DFT results

1. vacancy-ordered double perovskite Cs2PtBr6 in Fm-3m: r2SCAN+rVV10 max. Brillouin FOM (n⁷p²/ρv) 1044.9 10⁻⁹ m² s/kg, dn_avg/dP 82.50 10⁻³ per GPa, maximum stress-optic constant C 40.6 per TPa, maximum acousto-optic figure of merit M_2 for longitudinal waves 189.6 10⁻¹⁵ s³/kg
2. Ca2BN2I in R-3m: r2SCAN meta-GGA atomic volume 20 Å^3/atom
3. cubic thorium monotelluride (ThTe) in Pm-3m: PBEsol, harmonic lowest non-acoustic phonon frequency at Γ using the PBEsol functional (negative values denote imaginary modes) 125 cm-1, highest Γ-point phonon frequency without LO-TO splitting (PBEsol) 125 cm-1, PBEsol-calculated frequency of the lowest-lying cell-doubling phonon (negative for an unstable mode) 78 cm-1, PBEsol frequency of the most unstable phonon mode (negative, or 0 if no mode is unstable) 0 cm-1, ω_max (PBEsol phonons) 136 cm-1, ⟨ω_ph⟩ from PBEsol 105 cm-1
4. monoclinic Nd2MgTi4O12 in Pm: HSE06 hybrid DFT (remark: 4f levels left out) theoretical minimum vertical gap between the valence and conduction bands 4.53 eV
5. orthorhombic bismuth selenoiodide (BiSeI) in Pmmn: derived from perturbation theory for the dielectric response (r2SCAN) Δn (in-plane) 1.390
6. monoclinic BaBiCuS3 in P2_1/m: r2SCAN meta-GGA low-frequency dielectric constant 31
7. trigonal Li5Cu2Ge2 in P-3m1: r2SCAN+rVV10 formation energy -0.3 eV/atom
8. orthorhombic HfSeI2 in Pnma: HSE06 hybrid DFT theoretical minimum vertical gap between the valence and conduction bands 1.81 eV
9. orthorhombic AuSbTe in Pca2_1: r2SCAN+D4 decomposition energy (negative if stable) 41 meV per atom
10. orthorhombic potassium metatitanate (K2TiO3) in Cmcm: HSE06 hybrid DFT theoretical band gap E_g 5.3 eV
11. monoclinic Zn2MoO4F2 in C2: r2SCAN+rVV10 minimum optical phonon frequency at q = 0 92 cm-1, highest Γ-point phonon frequency including LO–TO splitting 889 cm-1, average frequency of the IR-active modes 228 cm-1
12. monoclinic metaboric acid (HBO2) in Pc: r2SCAN meta-GGA formation energy -1.9 eV/atom [measured: HBO2 (phase not stated): formation enthalpy -794.25 kJ/mol (298.15 K)]
13. cubic sodium hexafluoroarsenate (NaAsF6) in Pn-3: r2SCAN+rVV10 (remark: without LO-TO splitting) highest phonon wavenumber at q = 0 (without LO–TO splitting) 716 cm-1
14. rhombohedral Ca2Al3Si in R-3m: r2SCAN meta-GGA formation energy -0.4 eV/atom
15. SnF2 in Fdd2: r2SCAN meta-GGA density 4.65 g/cc, decomposition energy (negative if stable) 50 meV per atom, cohesive energy E_c 4.03 eV/atom [measured: SnF2 (C2/c): density 4.85 g/cm³ (293 K), cohesive energy 3.81 eV per atom (heats of formation)]
16. Li4CdP2 in Pmm2: r2SCAN+rVV10 net magnetization 0.0 Bohr magnetons per atom
17. tetragonal Tc2PdAl2 in I4/mmm: GGA-PBEsol logarithmic average phonon frequency ω_log 21.5 meV, λ⟨ω²⟩ 169 meV²
18. orthorhombic Cs2AgAlP2 in Ibam: r2SCAN+rVV10 dn_avg/dP 25.02 10⁻³ per GPa, maximum stress-optic constant C 31.19 per TPa, maximum acousto-optic figure of merit M_2 for longitudinal waves 63.8 10⁻¹⁵ s³/kg, max. Brillouin FOM (n⁷p²/ρv) 1202.2 10⁻⁹ m² s/kg
19. monoclinic CaBe2Cl6 in C2/c: HSE06 hybrid DFT theoretical minimum vertical gap between the valence and conduction bands 7.10 eV
20. Sc3MgZr4Pt8 in Pm-3m, wavelength: 633, thickness: 10: PBEsol, from the optical spectrum free-carrier plasma energy 5.59 eV
21. antifluorite magnesium stannide: HSE06 hybrid DFT formation energy -0.2 eV/atom [measured: formation enthalpy -80.5 kJ/mol (CaF2 type (C1), 298 K)]
22. Ti4O5 in I4/m, compare: mixture: PBEsol against the same mixture ΔE vs. competing-phase mixture (PBEsol) 28 meV per atom
23. orthorhombic lead formate (Pb(HCO2)2) in P2_12_12: r2SCAN meta-GGA atomic volume 13 Å^3/atom
24. LaAgCdAs2 in P3m1, gap: HSE06, wavelength: 2000, thickness: 500: r2SCAN+rVV10 with independent particles and HSE06's gap, where absorption reaches 1 per μm (remark: by direct transitions alone, 0.14 eV above the indirect gap) absorption onset (α = 1 μm⁻¹) 1.20 eV